DFT results

SrLaGaO4 [Cmcm], (010) surface by DFT-r2SCAN => surface energy 1.0 J/m2
La2Y5Hf6N15 [C2/m], (20-7) surface by DFT-r2SCAN => surface energy 1.8 J/m2
(130)-oriented SrCuInS3 surface [Cmcm, orthorhombic] by r2SCAN+rVV10 => surface energy 0.6 J/m2
(001)-oriented SrAl2Ge2 surface [I4/mmm, tetragonal] by DFT-r2SCAN => surface energy 0.5 J/m2
(010)-oriented ordered MgW0.5Mo0.5N2 surface [Pmmn, orthorhombic] by DFT-r2SCAN (remark: may be polar) => surface energy 3.8 J/m2
LaIrO3 [Pnma], (100) surface by DFT-r2SCAN => surface energy 1.6 J/m2
(100)-oriented Y3Al3Mo2O12 surface [Ia-3d, cubic] by r2SCAN+U (remark: may be polar) => surface energy 1.9 J/m2
(111)-oriented ThPt5Si surface [P4/mmm, tetragonal] by DFT-r2SCAN => surface energy 1.5 J/m2
(121)-oriented YInS3 surface [Pnma, orthorhombic] by DFT-r2SCAN => surface energy 0.5 J/m2
(131)-oriented Sc2Hf3MoN6 surface [C2/m, monoclinic] by DFT-r2SCAN => surface energy 1.6 J/m2
(021)-oriented thorium digermanide surface [Cmcm, orthorhombic] by DFT-r2SCAN => surface energy 0.9 J/m2
(120)-oriented magnesium silicon arsenide surface [Pna21, orthorhombic] by DFT-r2SCAN => surface energy 0.7 J/m2
(010)-oriented La2AlRhO6 surface [Pmc21, orthorhombic] by DFT-r2SCAN (remark: may be polar) => surface energy 2.3 J/m2
(210)-oriented K3TaO4 surface [Pmn21, orthorhombic] by DFT-r2SCAN => surface energy 0.4 J/m2
(100)-oriented eta-carbide-type Ti3Cr3O surface, no spin by DFT-r2SCAN => surface energy 2.9 J/m2
(001)-oriented ordered In0.5Ga0.5Te surface [P2/m, monoclinic] by r2SCAN+rVV10 => surface energy 0.1 J/m2
(310)-oriented AgCdIn2V3O12 surface [C2/c, monoclinic] by DFT-r2SCAN => surface energy 0.6 J/m2
Na3InGa2O6 [C2/m], (131) surface by r2SCAN+rVV10 => surface energy 0.9 J/m2
(103)-oriented SrPd4Al surface [P4/mmm, tetragonal] by DFT-r2SCAN => surface energy 1.1 J/m2
(210)-oriented CdAl2SiP4 surface [Pc, monoclinic] by r2SCAN+rVV10 => surface energy 0.9 J/m2
(010)-oriented Pt5In3 surface [Cmmm, orthorhombic] by DFT-r2SCAN => surface energy 1.2 J/m2
(10-1)-oriented Hf5TiC6 surface [C2/m, monoclinic] by DFT-r2SCAN => surface energy 1.8 J/m2
eta-TiNi3 [P63/mmc], (0001) surface, no spin by r2SCAN+rVV10 => surface energy 2.8 J/m2
(111)-oriented nickel nitrate surface [Pa-3, cubic] by r2SCAN+U+rVV10 => surface energy 0.4 J/m2